r²SCAN run on Y4HfNb2O12 [C2/m] finished: modulus of rigidity (G) = 87 GPa, E-modulus = 225 GPa
r2SCAN+rVV10 run on Ru8Te13S3 [R3] finished: modulus of rigidity (G) = 87 GPa, E-modulus = 214 GPa
r2SCAN+U run on NaTl2CrF6 [Fm-3m] finished: modulus of rigidity (G) = 23 GPa, E-modulus = 60 GPa
r2SCAN+rVV10 run on Zr2HSe [P4/nmm] finished: modulus of rigidity (G) = 57 GPa, E-modulus = 144 GPa
r²SCAN run on BaSi2S5 [R-3c] finished: modulus of rigidity (G) = 16 GPa, E-modulus = 41 GPa
r²SCAN run on Ti7O6N2 [Fm-3m] finished: modulus of rigidity (G) = 119 GPa, E-modulus = 304 GPa
r2SCAN+rVV10 run on Li2HgS2 [C2/m] finished: modulus of rigidity (G) = 16 GPa, E-modulus = 40 GPa
r2SCAN+rVV10 run on Pd4Pt2Au3Bi [I4/mmm] finished: modulus of rigidity (G) = 46 GPa, E-modulus = 127 GPa
r²SCAN run on YNi4Ge [P6222] finished: modulus of rigidity (G) = 68 GPa, E-modulus = 178 GPa
r2SCAN+rVV10 run on Na12CaO7 [R-3] finished: modulus of rigidity (G) = 25 GPa, E-modulus = 62 GPa
r²SCAN run on NiSbO4 [I41md] finished: modulus of rigidity (G) = 94 GPa, E-modulus = 243 GPa
r²SCAN run on La5Nd2O10 [R-3m] finished: modulus of rigidity (G) = 46 GPa, E-modulus = 124 GPa
LDA run on TiTcSi [P-62m] finished: modulus of rigidity (G) = 133 GPa, E-modulus = 335 GPa
r²SCAN run on Ni3CoTe8 [P-3m1] finished: modulus of rigidity (G) = 18 GPa, E-modulus = 46 GPa
r²SCAN run on trirutile LiTaWO6 finished: modulus of rigidity (G) = 71 GPa, E-modulus = 179 GPa
r²SCAN run on Rh2Ti3Se7S [Cm] finished: modulus of rigidity (G) = 38 GPa, E-modulus = 94 GPa